DFT results

We ran r2SCAN+D4 on MgCd3S3Se (space group P3m1) (-2.4% biaxial strain in the (0001) plane) and found that its mean clamped-ion dielectric constant is 5.168 and its mean long-wavelength refractive index is 2.273. When radium strontium hafnium oxide (Ra2SrHf2O7) (space group I4/mmm) is calculated with DFT (PBEsol), the mean clamped-ion dielectric constant is 4.510, the mean long-wavelength refractive index is 2.124 and the linear birefringence (e-ray index minus o-ray index) is -0.005. Experiment gives Al4SiO8 (2:1 mullite, Pbam) a refractive index of 1.66 (approximate average index). We ran DFT (PBEsol) on Al4SiO8 (space group C2/m) and found that its mean clamped-ion dielectric constant is 3.114 and its mean long-wavelength refractive index is 1.765. When palladium lead fluoride (PdPbF6) (space group R-3m) is calculated with DFT (PBEsol), the mean clamped-ion dielectric constant is 3.914 and the mean long-wavelength refractive index is 1.978. When tribarium tungstate (space group C2/m) is calculated with DFT (PBEsol), the mean clamped-ion dielectric constant is 4.619 and the mean long-wavelength refractive index is 2.149. We ran DFT (PBEsol) on CdInGaSe2Te2 (space group C2) (+2.4% uniaxial strain along [001], other dimensions held) (remark: doubtful) and found that its mean clamped-ion dielectric constant is 8.871 and its mean long-wavelength refractive index is 2.978. When BaInSiH (space group P3m1) is calculated with DFT (PBEsol) (remark: doubtful), the mean clamped-ion dielectric constant is 17.43 and the mean long-wavelength refractive index is 4.175. We ran DFT (PBEsol) on thorium nitride chloride (space group R-3m) and found that its mean clamped-ion dielectric constant is 4.755, its mean long-wavelength refractive index is 2.180 and its linear birefringence (e-ray index minus o-ray index) is -0.430. When Pb2Cd2SeTe3 (space group Pm) is calculated with DFT (r2SCAN) (remark: doubtful), the mean clamped-ion dielectric constant is 9.553 and the mean long-wavelength refractive index is 3.091. When Li4H2O2BrCl (space group Pm) is calculated with r2SCAN+D3(BJ)-ATM, the mean clamped-ion dielectric constant is 2.779 and the mean long-wavelength refractive index is 1.667. We ran N12 on magnesium orthostannate (space group C2/m) and found that its mean clamped-ion dielectric constant is 3.183 and its mean long-wavelength refractive index is 1.784. We ran DFT (PBEsol) on Na2HgBr4 (space group Cmmm) and found that its mean clamped-ion dielectric constant is 3.586 and its mean long-wavelength refractive index is 1.894. When Be2Si2As3P (space group C2) is calculated with DFT (PBEsol) (remark: doubtful), the mean clamped-ion dielectric constant is 10.65 and the mean long-wavelength refractive index is 3.264. We ran DFT (PBEsol) on KRb3Pd2O4 (space group Cm) and found that its mean clamped-ion dielectric constant is 4.563 and its mean long-wavelength refractive index is 2.136. When Ba4As2HBr (space group R-3m) is calculated with DFT (PBEsol) (remark: doubtful), the mean clamped-ion dielectric constant is 7.179 and the mean long-wavelength refractive index is 2.679. When calcium magnesium carbide (CaMgC3) (space group Pmn21) is calculated with DFT (r2SCAN), the mean clamped-ion dielectric constant is 5.830 and the mean long-wavelength refractive index is 2.415.